Within DFT-r2SCAN, O_N-Mg_B in zinc blende BN (in the q = 0 charge state) (remark: such values missed their lab check, which had only other elements) is found to have an average change in boron 1s binding energy from its perfect-crystal value for 3 atoms 2.0 Å from the defect center (initial-state approximation) of 1.02 eV.